Simulation summary

Task: estimate the transition-state theory on optB88-vdW//r²SCAN+rVV10 result for MoCl5 adsorbed on a full inhibitor layer of CF3C2H4SH (bound by CF3C2H4SH → C3H4SF3* + ½ H2; 5.6 per nm²), less one molecule per cell, on bare (100) face of TiN (1.78 nm² cell) (remark: not checked against measurements; its electronic state is in doubt; with estimated vibrations).
Answer: common logarithm of k<sub>des</sub> in s⁻¹ for the molecularly adsorbed species leaving intact at 250 °C 12.2

Task: estimate the transition-state theory on optB88-vdW//r²SCAN+rVV10 result for bis(ethylbenzene)molybdenum adsorbed on α-cristobalite SiO2(101) with 4.9 Si-H per nm² (1.63 nm² cell) (remark: not checked against measurements).
Answer: common logarithm of k<sub>des</sub> in s⁻¹ for the molecularly adsorbed species leaving intact at 150 °C 9.6, common logarithm of k<sub>des</sub> in s⁻¹ for the molecularly adsorbed species leaving intact at 250 °C 11.2, common logarithm of k<sub>des</sub> in s⁻¹ for the molecularly adsorbed species leaving intact at 350 °C 12.3 and common logarithm of k<sub>des</sub> in s⁻¹ for the molecularly adsorbed species leaving intact at 450 °C 13.0

Task: estimate the transition-state theory on r²SCAN+rVV10 result for HfCl4 adsorbed on a full inhibitor layer of benzoic acid (bound by PhCOOH + OH* → C7H5O2* + H2O; 5.0 per nm²) on amorphous HfO<sub>2</sub> surface bearing 6.7 OH groups per nm² (1.19 nm² cell) (remark: not checked against measurements; one patch of a glass that a learned potential made; with estimated vibrations).
Answer: common logarithm of k<sub>des</sub> in s⁻¹ for the molecularly adsorbed species leaving intact at 150 °C 12.6

Q: What does transition-state theory on rev-vdW-DF2//r²SCAN+rVV10 give for MoO2Cl2 adsorbed on a full inhibitor layer of butanethiol (bound by BuSH → C4H9S* + ½ H2; 6.1 per nm²), less one molecule per cell, on clean (111) facet of Cu (1.48 nm² cell) (remark: not checked against measurements; the inhibitors move aside, over an unknown barrier; with estimated vibrations)?
A: The common logarithm of k<sub>des</sub> in s⁻¹ for the molecularly adsorbed species leaving intact at 400 °C is 12.1 and the common logarithm of k<sub>des</sub> in s⁻¹ for the molecularly adsorbed species leaving intact at 550 °C is 13.0.

Task: estimate the transition-state theory on optB88-vdW//r²SCAN+rVV10 result for tricarbonyl(trimethylenemethane)ruthenium adsorbed on a full inhibitor layer of butanal (bound by butanal → C4H7O* + ½ H2; 4.0 per nm²), less one molecule per cell, on bare W(110) (1.48 nm² cell) (remark: not checked against measurements; it binds more strongly between the inhibitors; with estimated vibrations).
Answer: common logarithm of k<sub>des</sub> in s⁻¹ for the molecularly adsorbed species leaving intact at 150 °C 5.5, common logarithm of k<sub>des</sub> in s⁻¹ for the molecularly adsorbed species leaving intact at 250 °C 8.3 and common logarithm of k<sub>des</sub> in s⁻¹ for the molecularly adsorbed species leaving intact at 350 °C 10.2

Task: estimate the transition-state theory on optB88-vdW//r²SCAN+rVV10 result for bis(ethylcyclopentadienyl)ruthenium adsorbed on a full inhibitor layer of butanethiol (bound by BuSH → C4H9S* + ½ H2; 5.7 per nm²), less one molecule per cell, on Ru(0001)-(2×2)-O (0.25 ML, hcp sites) (1.76 nm² cell) (remark: not checked against measurements; the reference layer relaxed to a lower form; with estimated vibrations).
Answer: common logarithm of k<sub>des</sub> in s⁻¹ for the molecularly adsorbed species leaving intact at 150 °C 9.8, common logarithm of k<sub>des</sub> in s⁻¹ for the molecularly adsorbed species leaving intact at 250 °C 11.5 and common logarithm of k<sub>des</sub> in s⁻¹ for the molecularly adsorbed species leaving intact at 350 °C 12.5